First-principles data

* Co2AlSi in Fm-3m: r2SCAN magnetisation 0.33 T, spin polarisation at Fermi level 56 %
* ZnGa6Al12 in R-3: r2SCAN energy of formation 0.12 eV/atom